Crystal, Space group, System, Functional, Remark, Result
OH-terminated α-cristobalite SiO2(101) bearing 4.9 single Si–OH groups per square nanometer, -, "C atom (in a molecule with no bond to the surface; bonded to 3 H and C; one of 3 alike) of intact adsorbed (3-aminopropyl)triethoxysilane, coverage 0.61 × 10¹⁴ cm⁻²", r2SCAN ΔSCF on r2SCAN+rVV10 geometries, not checked against measurements, core-level C 1s binding-energy shift (relative to C bonded to 3 H and C in gaseous APTES) -0.11 eV
o-hafnium oxide, No. 29, "Ta_Hf, charge -2, spin 1/2, about C1 symmetry, nucleus: Hf with 7 O at 2.05 to 2.44 Å, 3.09 Å from the atom with the most spin", r2SCAN on HSE06 geometries, this charge is never the stable one; the electron may be partly the host's own, Voronoi spin population of the atom 0.086 electrons
interstitial Rh in amorphous Ge2As3Se5, -, "net charge +3, Fermi energy at midgap, cell average over ground-state sites", r²SCAN, not checked against measurements; a learned potential made the glass; the guest binds to a flaw of the glass in some cells; the glass settled further in some cells, formation energy in the Rh-rich limit (bulk Rh reference) 1.42 eV; solution energy relative to a free Rh atom -3.98 eV
solid Hf(C7H13N2)2(NEt2)2 (C7H13N2 has SMILES CN=C(C)C=C(C)[N-]C), -, "hypothetical molecular crystal isostructural with its zirconium counterpart, space group P21/c, 4 formula units per primitive cell", rev-vdW-DF2, this method missed its lab check on differences between like compounds; this functional's sublimation energies depend on the pseudopotentials, E_sub (no ZPE or thermal corrections) 149.5 kJ/mol; Δ_subH at 298 K (approximated by static Δ_subE − 2RT) 144.6 kJ/mol; cohesive energy of the crystal relative to unrelaxed molecules 154.5 kJ/mol; negative of the intramolecular strain energy in the crystal -5.0 kJ/mol
NbI5 adsorbed on a silicon-terminated NbSi2(10-12) slab precovered with 7.8 chlorine atoms per nm², -, lateral cell area: 1.53 nm², RPBE//rev-vdW-DF2, the same calculation in rev-vdW-DF2 missed its lab check on clean surfaces; the surface itself rearranges; the layer rearranges into a lower form than its reference; an adsorbed state may be short-lived; it may split as it lands; the layer has a lower arrangement that the search missed; it binds differently on the clean surface, shift in adsorption energy vs. the clean surface (positive if weaker) 1.93 eV
amorphous In-Zn oxide (In:Zn = 1:3), -, "O atom (bonded to 2 In and 2 Zn; to 2 In and 1 Zn without the defect; 3.83 Å from the defect) at interstitial H (charge +1; as a hydroxyl; nearest metals Zn at 2.3 Å, Zn at 2.4 Å, Zn at 2.5 Å, Zn at 2.8 Å and In at 3.3 Å)", r²SCAN, "such values missed their lab check; a learned potential made the glass; includes a lasting rearrangement of the glass; the sign means little, as η is near 1", oxygen-17 quadrupolar coupling C_Q -2.83 MHz; EFG asymmetry parameter η 0.96
(10-14) CoCl2, -, "ligand transfer Cl* + Al(CH3)3 → CH3* + AlCl(CH3)2, which hands CH3 to a top Co atom (originally bonded to 5 Cl), A = 1.49 nm² per surface cell", RPBE//r2SCAN+rVV10, r2SCAN+rVV10 missed its lab check on barriers; a higher saddle may lie on the way; a lower path may exist; its electronic state is in doubt, reverse reaction barrier with the products still adsorbed 0.76 eV
tetragonal tin monoxide, -, Ru_i, DD-RSH-CAM, an unsure finite-size correction; a lower state may be missing; a charge may not be stable; this method missed its lab check on levels, zero-phonon line energy E_ZPL for capture of a hole by the defect with charge +1 0.34 eV; classical hole capture barrier (q = +1) 0.03 eV
F-modified Al(111) (10.9 F nm⁻² added to the bare surface), -, "recoil ejection of AlF from the surface, kick along the outward normal to the group AlF as a whole with ligands that it shared with its neighbours, which has 6 Al-Al and 1 F-Al bonds to the surface and whose Al lies 4.28 Å below the highest atom, 0.83 nm² cell at 0 K", PBEsol on r2SCAN geometries, the same calculation in r2SCAN missed its lab check on differences between elements' cohesive energies, energy required to fully detach neutral AlF without re-optimisation of either fragment 4.42 eV
amorphous Ga-Zn oxide (Ga:Zn = 1:5), -, "O atom (bonded to 4 Zn; 3.28 Å from the defect) at interstitial H (charge -1; as H on metal; nearest metals Zn at 1.7 Å, Ga at 1.8 Å, Zn at 2.2 Å, Zn at 3.0 Å and Zn at 3.1 Å)", r²SCAN, "not checked against measurements; a learned potential made the glass; usually not the lowest form at this charge; without the cell's charged background, about 0.2 eV higher per unit of positive charge; with the core hole its sign may differ", initial-state contribution to the O 1s binding energy shift from the average over O atoms in the defect-free film -0.07 eV; change in the atom's initial-state O 1s binding energy on introducing the defect 0.00 eV
cubic gallium arsenide (GaAs), No. 216, "Cd on Ga's site at the Ga core of the 30° Shockley partial, Burgers vector 1/6⟨112⟩, line along ⟨110⟩, glide plane (111), core structure: glide set, with its core atoms paired along the line, one defect per 16.0 Å of line", r²SCAN, -, "distance between Cd and its closest neighboring atom at the core, charge +1 2.51 angstrom; Löwdin charge on Cd at the dislocation core in charge state +1 1.22 e; separation between the most favourable binding site and the centre of the dislocation core in charge state +1 0.7 angstrom; ΔV/V (Voronoi) of its most favorable site in the clean core (q = +1) -1.0 %"
a-InGaZnO (In:Ga:Zn = 1:4:1), -, "O atom (bonded to 1 In, 1 Ga and 2 Zn; 3.88 Å from the defect) at interstitial H (charge +1; as a hydroxyl; nearest metals Ga at 2.4 Å, Zn at 2.5 Å, In at 2.6 Å, In at 2.8 Å and Zn at 3.4 Å)", HSE06 on r2SCAN geometries, such values missed their lab check; a learned potential made the glass, oxygen-17 quadrupolar coupling C_Q 4.21 MHz